Calculated properties

Within PBEsol, TiV<sub>8</sub> [#164] is found to have a net moment of 0.0 μB per atom.

Within r2SCAN, Zr2Fe [I4/mcm] is found to have a net moment of 0.5 μB per atom.

CrXeF<sub>6</sub> [#14] was studied in r2SCAN+U+rVV10, where its net moment equals 0.0 μB per atom.

Within r2SCAN, TaNb<sub>2</sub>C<sub>3</sub> [#194] is found to have a net moment of 0.0 μB per atom.

BaBiSnF<sub>7</sub> [#14] was studied in r2SCAN, where its net moment equals 0.0 μB per atom.

Within r2SCAN+rVV10, La<sub>3</sub>MoAs<sub>5</sub> [#55] is found to have a net moment of 0.0 μB per atom.

Within r2SCAN, ZrVGe [#189] is found to have a net moment of 0.0 μB per atom.

Within r2SCAN, Ca<sub>3</sub>ZrGe<sub>3</sub>TeO<sub>14</sub> [#166] is found to have a net moment of 0.0 μB per atom.

V2SiO4 [Fd-3m] was studied in HSE06, where its net moment equals 0.0 μB per atom.

Ba3BiAs [Cmcm] was studied in r2SCAN+rVV10, where its net moment equals 0.0 μB per atom.

ZrV<sub>2</sub>O<sub>6</sub> [#14] was studied in r2SCAN+U+rVV10, where its net moment equals 0.2 μB per atom.

Co3B2 [P-1] was studied in r2SCAN, where its net moment equals 0.6 μB per atom.

Within r2SCAN, CuInO [#9] is found to have a net moment of 0.0 μB per atom.

Within r2SCAN+rVV10, GaSbTe [#166] is found to have a net moment of 0.0 μB per atom.

reidite (zirconium silicate) was studied in r2SCAN, where its net moment equals 0.0 μB per atom.

Fe<sub>3</sub>GaO<sub>6</sub> [#2] was studied in HSE06, where its net moment equals 0.0 μB per atom.

LiBiHg<sub>4</sub>S<sub>3</sub> [#215] was studied in r2SCAN+rVV10, where its net moment equals 0.0 μB per atom.

Within r2SCAN, Mg<sub>3</sub>SnO<sub>5</sub> [#63] is found to have a net moment of 0.0 μB per atom.

BaCr2As2 [I4/mmm] was studied in r2SCAN, where its net moment equals 0.0 μB per atom.

Within r2SCAN, TaFe<sub>2</sub>B<sub>4</sub> [#71] is found to have a net moment of 0.0 μB per atom.

Within r2SCAN+rVV10, AgI [F-43m] is found to have a net moment of 0.0 μB per atom.

Within r2SCAN+rVV10, LaAsS [#62] is found to have a net moment of 0.0 μB per atom.

Within r2SCAN, MnPdGe<sub>2</sub> [#10] is found to have a net moment of 0.0 μB per atom.

Within r2SCAN, Ca<sub>3</sub>Y<sub>2</sub>Sb<sub>4</sub> [#62] is found to have a net moment of 0.0 μB per atom.